Calculations on intermetallic Zr$_2$Pt$_3$Au$_3$ (space group No. 155) with r2SCAN yield a 450 nm reflectance of 48 %, a 550 nm reflectance of 51 %, a 633 nm reflectance of 52 % and a 650 nm reflectance of 52 %.